Computed values

Calculations on SiGe(110) with an AlP(110) overlayer, lattice match 2 with r2SCAN+rVV10 with dielectric-dependent hybrid r2SCAN band edges (remark: this method missed its lab check) yield a valence band offset (AlP relative to SiGe) of -1.61 eV and a conduction band offset (AlP relative to SiGe) of -0.08 eV. With r2SCAN with HSE06 band edges, we obtain for Cu2Sb on top of BeTe(001) (remark: this method failed its lab check) a Schottky barrier height for electrons of 1.89 eV and a Schottky barrier height for holes of 0.52 eV. With r2SCAN+rVV10, we obtain for the HfNI bilayer (remark: this method failed a lab check: normal stiffness) an out-of-plane interlayer force constant per unit area of 51.2 GPa/nm. With r2SCAN, we obtain for Sb in place of Ge or Si at the interface of CoSi2(001) on Si0.5Ge0.5(001) (1.62×10¹⁴ per cm²) (remark: a nearly equal site gives another shift; an idealized interface; this method failed its lab check) a ΔφBn, doped minus clean interface of -0.33 eV. Calculations on SiO2/Si(111) abrupt interface with Ge substituted for Si (areal density 1.95 × 10¹⁴ cm⁻²) with r2SCAN (remark: an idealized interface; this method failed its lab check) yield a segregation energy from bulk Si of -0.09 eV and a dopant-induced potential step at the SiO2/Si interface (positive when SiO2 bands rise relative to Si) of -0.03 eV. With r2SCAN+rVV10 with HSE06 band edges, we obtain for R-3m Ba3V2O8(0001) on R-3m Ba3Nb2O8(0001) a valence band offset (Ba3V2O8 relative to Ba3Nb2O8) of -0.01 eV and a conduction band offset (Ba3V2O8 relative to Ba3Nb2O8) of -0.86 eV. Calculations on HfS2(0001) with a Ba2Bi2O5(100) overlayer with r2SCAN+rVV10 with HSE06 band edges yield a valence band offset (Ba2Bi2O5 relative to HfS2) of -0.68 eV and a conduction band offset (Ba2Bi2O5 relative to HfS2) of 0.20 eV. With r2SCAN+rVV10, we obtain for the ZnTiO3(10−14)–Pt(001) interface an interfacial separation of 1.54 Å. Calculations on Hf2Ga on c-BN(110) with r2SCAN yield a γ_int of 2.46 J/m2. Calculations on V on InAlAs2(110) with r2SCAN with HSE06 band edges (remark: this method failed a lab check: a barrier's change between two contacts on one III–V crystal; this method failed a lab check: a barrier's change between two nitrides or other such compounds on Si or Ge) yield a Schottky barrier height for electrons of 0.34 eV and a Schottky barrier height for holes of 1.02 eV. With r2SCAN+rVV10, we obtain for Im-3m Mo(110) on P6/mmm NbB2(10-11) a work of interfacial separation of 4.54 J/m2, a minimum atom–atom distance between film and substrate of 2.33 Å and a work function difference (Mo minus NbB2) of 0.43 eV. With r2SCAN, we obtain for the La0.9Be0.1O0.88N0.38/GaN interface (remark: a learned potential made the glass) a ρ (insulator) of 5.832 g/cc and an insulator's high-frequency relative permittivity ε∞ of 4.927. Calculations on the β-gallia-structured Ga2O3(010)–Re(0001) interface with r2SCAN+rVV10 with HSE06 band edges yield a Schottky barrier height for electrons of 1.12 eV. With r2SCAN+rVV10 with HSE06 band edges, we obtain for a WSe2/CdI2 van der Waals heterostructure a conduction band offset (WSe2 relative to CdI2) of 0.039 eV. With r2SCAN, we obtain for the ZrO2–crystalline Rh interface, interfacial oxygen 4.5 nm⁻² (remark: a learned potential made the glass) a work function of the separated electrode of 5.945 eV and an ideal work of separation with unrelaxed surfaces of 1.650 J/m2. Calculations on Zn3Mo2O9(10-2) covered by TaO2(110) with r2SCAN+rVV10 yield a minimum atom–atom distance between film and substrate of 1.89 Å and an interface dipole (ID) of 0.03 eV.